First-principles data

| Crystal | Case | Theory | Remark | Result |
|---|---|---|---|---|
| Si(100)-(2×1):H,NH2 (one of each per dimer, NH2 at the same end of every dimer in a row) | cell's unreacted N-H bonds (2, held in place) around the step N-H* + SiMe3(NMe2) → N-SiMe3* + HNMe2, cell area 1.2 nm² | PBEsol Born charges | not checked against measurements; the product may have lower forms; rough, from few k-points | integrated molar absorption coefficient summed over their IR stretching bands (after the step, field normal to the surface) 2 km/mol |
| SiO2(101) (α-cristobalite, 4.9 single silanols/nm²) | cell's unreacted O-H bonds (2, held in place) around the step O-H* + Si(nPr)(OMe)3 → O-Si(nPr)(OMe)2* + MeOH, cell area 1.6 nm² | PBEsol Born charges | not checked against measurements; the product may have lower forms; rough, from few k-points | integrated molar absorption coefficient summed over their IR stretching bands (after the step, field normal to the surface) 11 km/mol |
| Ge(100)-(2×1)-H phase with all dimers doubly occupied as H–Ge–Ge–H | cell's unreacted Ge-H bonds (7, held in place) around the step Ge-H* + SiMe3(NMe2) → Ge-NMe2* + SiHMe3, cell area 1.3 nm² | PBEsol Born charges | not checked against measurements; the product may have lower forms; rough, from few k-points | integrated molar absorption coefficient summed over their IR stretching bands (after the step, field normal to the surface) 151 km/mol |
| AlN(10-10) slab with a single H adsorbed on every top-layer N and a single NH2 on every top-layer Al | cell's unreacted N-H bonds (10, held in place) around the step N-H* + Hf(NMe2)4 → N-Hf(NMe2)3* + HNMe2, cell area 0.9 nm² | PBEsol Born charges | not checked against measurements; rough, from few k-points | total IR intensity of their stretching modes before the reaction step (electric field normal to the surface) 138 km/mol |
| OH-terminated α-Al2O3(0001) with 15.3 bridging OH nm⁻² | cell's unreacted O-H bonds (12, held in place) around the step O-H* + HfI4 → O-HfI3* + HI, cell area 1.4 nm² | PBEsol Born charges | not checked against measurements; the product may have lower forms; rough, from few k-points | integrated molar absorption coefficient summed over their IR stretching bands (after the step, field normal to the surface) 67 km/mol |
| diamond(111), with one H on each top C atom | cell's unreacted C-H bonds (15, held in place) around the step C-H* + HfCl4 → C-HfCl3* + HCl, 0.9 nm² cell | PBEsol Born charges | not checked against measurements; the product may have lower forms; rough, from few k-points | integrated molar absorption coefficient summed over their IR stretching bands (after the step, field normal to the surface) 116 km/mol |
| β-Si3N4(0001) with 6.0 NH2/nm² and 6.0 NH/nm² | cell's unreacted N-H bonds (23, held in place) around the step N-H* + SiMe3Cl → N-SiMe3* + HCl, cell area 1.5 nm² | PBEsol Born charges | not checked against measurements; the product may have lower forms; rough, from few k-points | integrated molar absorption coefficient summed over their IR stretching bands (after the step, field normal to the surface) 223 km/mol |
| hydroxylated MgO(111), with 13.1 bridging OH per nm² | cell's unreacted O-H bonds (6, held in place) around the step O-H* + HfCl4 → O-HfCl3* + HCl, cell area 0.9 nm² | PBEsol Born charges | not checked against measurements; the product may have lower forms; rough, from few k-points | integrated molar absorption coefficient summed over their IR stretching bands (after the step, field normal to the surface) 38 km/mol |
| OH-terminated 4H-SiC(0001) (one OH per surface Si atom) | cell's unreacted O-H bonds (9, held in place) around the step O-H* + SiMe3(NMe2) → O-SiMe3* + HNMe2, cell area 1.0 nm² | PBEsol Born charges | not checked against measurements; an idealized termination; the product may have lower forms; rough, from few k-points | integrated molar absorption coefficient summed over their IR stretching bands (after the step, field normal to the surface) 37 km/mol |